Calculated properties

According to r2SCAN+rVV10, the (100) surface plane of Ag2 Ge1 S1 Se2 in Cmc21 has a surface energy of 0.24 J/m2.